We ran r²SCAN on an O atom (bonded to 3 In and 1 Ga; 3.11 Å from the defect) at an O vacancy holding one H (charge +1; as H on metal; the missing O was bonded to 2 In and 1 Ga; nearest metals In at 2.0 Å, Ga at 2.0 Å, In at 2.1 Å, Ga at 3.0 Å and In at 3.5 Å) in amorphous InGaZnO4 of low density (5.24 g/cm³) (remark: not checked against measurements; a learned potential made the glass; without the cell's charged background, about 0.2 eV higher per unit of positive charge; with the core hole its sign may differ) and found that its initial-state O 1s binding-energy shift (relative to its element's mean in the defect-free film) is 0.33 eV and its initial-state O 1s binding-energy shift (relative to the same atom without the defect) is 0.02 eV.
When an O atom (bonded to 4 In; 3.53 Å from the defect) at an O vacancy (charge 0; the missing O was bonded to 4 In; nearest metals In at 1.6 Å, In at 2.1 Å, In at 2.1 Å and In at 2.7 Å) in In2O3 in the amorphous state is calculated with r²SCAN (remark: not checked against measurements; a learned potential made the glass; it may ionize in a larger cell; with the core hole its sign may differ), the initial-state O 1s binding-energy shift (relative to its element's mean in the defect-free film) is 0.47 eV and the initial-state O 1s binding-energy shift (relative to the same atom without the defect) is -0.33 eV.